Calculated properties

Formula & Symmetry & Theory & Result \\
\hline
Bi3Sb2Te2 & C2/m & r²SCAN+rVV10 & zz component of the Sb electric-field-gradient tensor in its principal axis system 12.7 ×10²¹ V/m²; EFG asymmetry parameter η at the Sb site 0.38; magnitude of e²qQ/h at the Sb site 167 MHz; max. NQR freq. (Sb) 48.8 MHz; zz component of the Te electric-field-gradient tensor in its principal axis system 18.8 ×10²¹ V/m²; EFG asymmetry parameter η at the Te site 0.26 \\
Cu5Cr2O10 & P-1 & r²SCAN+U & zz component of the Cr electric-field-gradient tensor in its principal axis system -7.27 ×10²¹ V/m²; EFG asymmetry parameter η at the Cr site 0.50; magnitude of e²qQ/h at the Cr site 26.4 MHz; max. NQR freq. (Cr) 13.7 MHz \\
Ni2YGe3 & I4/mmm & r²SCAN & zz component of the Y electric-field-gradient tensor in its principal axis system 0.88 ×10²¹ V/m²; EFG asymmetry parameter η at the Y site 0.00 \\
Bi2Ba4N & I4/mmm & r²SCAN+rVV10 & zz component of the Bi electric-field-gradient tensor in its principal axis system -10.2 ×10²¹ V/m²; EFG asymmetry parameter η at the Bi site 0.00; magnitude of e²qQ/h at the Bi site 105 MHz; max. NQR freq. (Bi) 17.4 MHz; zz component of the N electric-field-gradient tensor in its principal axis system -0.51 ×10²¹ V/m²; EFG asymmetry parameter η at the N site 0.00 \\
V2Cu3Sb4 & P63/mmc & r²SCAN & zz component of the Cu electric-field-gradient tensor in its principal axis system -2.51 ×10²¹ V/m²; EFG asymmetry parameter η at the Cu site 0.30; magnitude of e²qQ/h at the Cu site 13.3 MHz; max. NQR freq. (Cu) 6.76 MHz \\
NbFe4Au & F-43m & r²SCAN & zz component of the Nb electric-field-gradient tensor in its principal axis system 0.00 ×10²¹ V/m²; zz component of the Fe electric-field-gradient tensor in its principal axis system -7.79 ×10²¹ V/m²; EFG asymmetry parameter η at the Fe site 0.00; zz component of the Au electric-field-gradient tensor in its principal axis system 0.00 ×10²¹ V/m² \\
ordered LaAgGe0.5Si0.5 & P3m1 & r²SCAN & zz component of the Ge electric-field-gradient tensor in its principal axis system -1.91 ×10²¹ V/m²; EFG asymmetry parameter η at the Ge site 0.00; magnitude of e²qQ/h at the Ge site 9.06 MHz; max. NQR freq. (Ge) 1.51 MHz; zz component of the Si electric-field-gradient tensor in its principal axis system -1.00 ×10²¹ V/m²; EFG asymmetry parameter η at the Si site 0.00 \\
AlZn2MgBa & I4mm & r²SCAN & zz component of the Al electric-field-gradient tensor in its principal axis system 1.29 ×10²¹ V/m²; EFG asymmetry parameter η at the Al site 0.00; magnitude of e²qQ/h at the Al site 4.56 MHz; max. NQR freq. (Al) 1.37 MHz \\
Nb3Sr2FrO10 & P4/mmm & r²SCAN & zz component of the Fr electric-field-gradient tensor in its principal axis system 3.17 ×10²¹ V/m²; EFG asymmetry parameter η at the Fr site 0.00; zz component of the Sr electric-field-gradient tensor in its principal axis system 1.65 ×10²¹ V/m²; EFG asymmetry parameter η at the Sr site 0.00; magnitude of e²qQ/h at the Sr site 12.1 MHz; max. NQR freq. (Sr) 2.02 MHz \\
Be2LiK2F7 & P-42_1m & r²SCAN & zz component of the K electric-field-gradient tensor in its principal axis system 1.19 ×10²¹ V/m²; EFG asymmetry parameter η at the K site 0.38; magnitude of e²qQ/h at the K site 1.73 MHz; max. NQR freq. (K) 0.885 MHz; zz component of the Li electric-field-gradient tensor in its principal axis system 0.15 ×10²¹ V/m²; EFG asymmetry parameter η at the Li site 0.00 \\
MnSr4As4 & P4_2/nmc & r²SCAN+rVV10 & zz component of the Sr electric-field-gradient tensor in its principal axis system 2.44 ×10²¹ V/m²; EFG asymmetry parameter η at the Sr site 0.02; magnitude of e²qQ/h at the Sr site 18.0 MHz; max. NQR freq. (Sr) 3.00 MHz; zz component of the Mn electric-field-gradient tensor in its principal axis system 1.47 ×10²¹ V/m²; EFG asymmetry parameter η at the Mn site 0.00 \\
C12H13CdNO6S2 & P2_1 & r²SCAN+rVV10 & zz component of the N electric-field-gradient tensor in its principal axis system -10.4 ×10²¹ V/m²; EFG asymmetry parameter η at the N site 0.22; magnitude of e²qQ/h at the N site 5.12 MHz; max. NQR freq. (N) 4.13 MHz; zz component of the Cd electric-field-gradient tensor in its principal axis system 6.72 ×10²¹ V/m²; EFG asymmetry parameter η at the Cd site 0.23 \\